Computed values

1. tetragonal La$_4$AsTe$_3$ (I4/mmm), $\mathrm{Cl_{Te}}$ defect (site 1 of 2), 16.7% Cl: TASK density of states N(E) averaged over approximately E$_F$ ± 0.4 eV 0.536 states/eV per atom
2. monoclinic Ti$_8$Al$_3$ (C2/m), $\mathrm{Va_{Al}}$[0] defect (next to 12 Ti), 33-atom cell: PBEsol density of states N(E) averaged over approximately E$_F$ ± 0.4 eV 1.132 states/eV per atom
3. FeCo3Ni8 (P-31m), Au substituting for Ni (next to 3 Fe and 9 Ni), 1 in 24: r2SCAN density of states N(E) averaged over approximately E$_F$ ± 0.4 eV 0.941 states/eV per atom, spin polarization around the Fermi energy -67.79 %, maximum spin magnetic moment on a single atom 3.115 Bohr magnetons
4. tetragonal TiTa$_2$NbC$_4$ (P4mm): r2SCAN+SOC density of states N(E) averaged over approximately E$_F$ ± 0.4 eV 0.307 states/eV per atom
5. TaNbS4 (Pm): HSE06+D3(BJ) (remark: doubtful: the cells may differ in a second way, such as a distortion that only some of them made, so their differences needn't come from the stated change) density of states N(E) averaged over approximately E$_F$ ± 0.4 eV 0.470 states/eV per atom
6. BaSr2Ca3 (P4/mmm): HSE06 density of states N(E) averaged over approximately E$_F$ ± 0.4 eV 1.215 states/eV per atom
7. Sc8N5 (R-3m), neutral Sc interstitial, 52-atom cell: PBEsol density of states N(E) averaged over approximately E$_F$ ± 0.4 eV 0.427 states/eV per atom
8. trigonal ZrWMo$_2$S$_8$ (P3m1), $\mathrm{Bi_{Zr}}$ defect, 1 in 4: rev-vdW-DF2 density of states N(E) averaged over approximately E$_F$ ± 0.4 eV 0.147 states/eV per atom
9. monoclinic Pd$_8$AgZn$_2$ (C2/m), $\mathrm{Ag_{Pd}}$[0] defect (site 1 of 4), 33-atom cell: r2SCAN+SOC density of states N(E) averaged over approximately E$_F$ ± 0.4 eV 0.658 states/eV per atom
10. hexagonal VWRh$_6$ (P-6m2), $\mathrm{Nb_{V}}$ defect, 1 in 6: PBEsol density of states N(E) averaged over approximately E$_F$ ± 0.4 eV 0.676 states/eV per atom
11. Fe3PtNi4 (I4/mmm), neutral Pt vacancy, 32-atom cell: PBEsol density of states N(E) averaged over approximately E$_F$ ± 0.4 eV 0.846 states/eV per atom, spin polarization around the Fermi energy -51.63 %, total magnetization of the cell 44.87 Bohr magnetons, maximum spin magnetic moment on a single atom 2.878 Bohr magnetons
12. tetragonal NiIn$_6$ (P4/mmm): PBEsol density of states N(E) averaged over approximately E$_F$ ± 0.4 eV 0.492 states/eV per atom
13. tetragonal SrIn$_6$Ga$_2$ (P4/mmm), $\mathrm{Tl_{Ga}}$ defect, 1 in 8: HISS density of states N(E) averaged over approximately E$_F$ ± 0.4 eV 0.369 states/eV per atom
14. triclinic SrCa$_3$Rh (P-1), $\mathrm{Va_{Rh}}$[0] defect, 30-atom cell: HSE06 density of states N(E) averaged over approximately E$_F$ ± 0.4 eV 0.630 states/eV per atom
15. trigonal LaAl$_2$C$_2$ (P-3m1): r2SCAN density of states N(E) averaged over approximately E$_F$ ± 0.4 eV 0.236 states/eV per atom
16. orthorhombic VPd$_2$Cu (Fmmm): PBEsol density of states N(E) averaged over approximately E$_F$ ± 0.4 eV 0.788 states/eV per atom, maximum spin magnetic moment on a single atom 1.060 Bohr magnetons
17. cubic K$_2$ZrTaO$_6$ (Fm-3m), $\mathrm{Va_{Zr}}$[0] defect, 40-atom cell: HSE06 density of states N(E) averaged over approximately E$_F$ ± 0.4 eV 0.593 states/eV per atom
18. Cr2GaC MAX phase (P63/mmc): WC density of states N(E) averaged over approximately E$_F$ ± 0.4 eV 0.913 states/eV per atom
19. tetragonal Ni$_6$In$_2$N (P4/mmm), $\mathrm{Va_{Ni}}$[0] defect (12-fold site), 36-atom cell: MS-B86bl density of states N(E) averaged over approximately E$_F$ ± 0.4 eV 0.713 states/eV per atom
20. rhombohedral Hf$_2$CN (R3m), $\mathrm{Va_{Hf}}$[0] defect (next to 3 C and 1 N), 28-atom cell: PBEsol density of states N(E) averaged over approximately E$_F$ ± 0.4 eV 0.242 states/eV per atom
21. BaIr2PdGa4 (R-3m), neutral Ga vacancy (13-fold site), 32-atom cell: r2SCAN+SOC density of states N(E) averaged over approximately E$_F$ ± 0.4 eV 0.440 states/eV per atom
22. trigonal TiSi$_3$TaC$_5$ (P3m1), $\mathrm{Zr_{Ta}}$ defect, 1 in 4: r2SCAN density of states N(E) averaged over approximately E$_F$ ± 0.4 eV 0.195 states/eV per atom
23. tetragonal Ba$_2$TiRuO$_6$ (P4/mmm), $\mathrm{Va_{O}}$[0] defect (next to 2 Ru), 40-atom cell: r2SCAN+D3(BJ)-ATM density of states N(E) averaged over approximately E$_F$ ± 0.4 eV 0.241 states/eV per atom, spin polarization around the Fermi energy -4.03 %, total magnetization of the cell 5.62 Bohr magnetons, maximum spin magnetic moment on a single atom 1.308 Bohr magnetons
24. orthorhombic Y$_4$PtAl$_3$ (Pmm2), $\mathrm{Ga_{Pt}}$ defect, 1 in 4: r2SCAN+SOC density of states N(E) averaged over approximately E$_F$ ± 0.4 eV 0.777 states/eV per atom